PbTi3O8 [Cmmm] by DFT-PBE -> calculated widest gap near the Fermi level 1.069 eV, calculated gap between filled and empty levels 1.069 eV
tantalum pentoxide [Cmmm], with +1.5% equibiaxial strain applied parallel to (001) by DFT (LDA) -> calculated widest gap near the Fermi level 2.034 eV, calculated gap between filled and empty levels 2.034 eV; vs measured: unstrained Ta2O5 (orthorhombic): band gap = 4.1 eV
ordered Hf0.75Zr0.25O2 [P1], phosphorus at the oxygen position (site 8 of 8), 1 out of 16 by DFT-r2SCAN -> calculated widest gap near the Fermi level 1.657 eV, calculated gap between filled and empty levels 1.143 eV
ordered Ge0.25Si0.75 [P3m1], antimony at the germanium position (site 3 of 3), 1 out of 9 by SCAN -> calculated widest gap near the Fermi level 0.477 eV, calculated gap between filled and empty levels 0.000 eV
Ge2SiN4 [Pm], neutral nitrogen vacancy (site 2 of 8), 42 atoms/cell by HSE06@PBE -> calculated widest gap near the Fermi level 1.501 eV, calculated gap between filled and empty levels 1.313 eV, net spin moment of the cell 1 μB, largest spin moment on one atom 0.170 μB
ordered Ga0.75Al0.25P [P-4m2] by HSE06@PBE -> calculated widest gap near the Fermi level 2.274 eV, calculated gap between filled and empty levels 2.274 eV
Ge3Si3N8 [C2] by DFT-PBE -> calculated widest gap near the Fermi level 2.744 eV, calculated gap between filled and empty levels 2.744 eV
ordered Cd0.5Hg0.5Se [Pmn2_1], aluminum at the mercury position, 25% Al-doped by LAK -> calculated widest gap near the Fermi level 0.505 eV, calculated gap between filled and empty levels 0.000 eV